PBE0-D3(BJ) gives gaseous Si(NMe2)3(OEt) a d$_{min}$(Si-N), central atom to ligand of 1.708 Å, a maximum centre–ligand Si–N bond distance of 1.718 Å, a R(Si-O), central atom-ligand of 1.647 Å, an intrinsic atomic orbital partial charge on the central silicon of 1.56 e and a central-atom Si charge from Bader charge analysis of 3.18 e. ωB97X-D3(BJ) gives gaseous Si(NMe2)3(OMe)⁺ (doublet, cation of: tris(dimethylamino)(methoxy)silane) a shortest centre–ligand Si–N bond distance of 1.674 Å, a longest center-to-ligand Si–N distance of 1.773 Å, a Si–O separation of 1.613 Å, a smallest ∠(N–Si–N) of 97 °, a maximum N-Si-N angle of 112 ° and a N-Si-O bond angle (min.) of 103 °.